Calculations on Ag1 Se2 Y1 (P-421m) with HSE06 + SOC yield a undoped Seebeck coefficient with scattering by density of states (900 K) of -214 μV/K. Calculations on orthorhombic PdS2 with HSE06 + SOC yield a undoped Seebeck coefficient with scattering by density of states (600 K) of 332 μV/K and a undoped Seebeck coefficient with scattering by density of states (900 K) of 291 μV/K. Calculations on BeGeAsP (Cc) with HSE06 + SOC yield a undoped Seebeck coefficient with scattering by density of states (900 K) of 71 μV/K. With r2SCAN + SOC, we obtain for Ba1 Ge1 Zn1 (P63/mmc) (remark: The undoped crystal's own electrons and holes change the coefficient by 10 μV/K or more up to 10²¹ per cm³ at 300 K, up to 10²¹ at 600 K and up to 10²¹ at 900 K, and the second set's often at heavier doping and lower temperature too. Those values, of which some even have their sign reversed, hang on the overlap, and on giving electrons and holes the same relaxation time. r2SCAN can close a real gap. HSE06 gives these bands no gap) a undoped Seebeck coefficient with scattering by density of states (300 K) of 7 μV/K, a undoped Seebeck coefficient with scattering by density of states (600 K) of 9 μV/K and a undoped Seebeck coefficient with scattering by density of states (900 K) of 12 μV/K.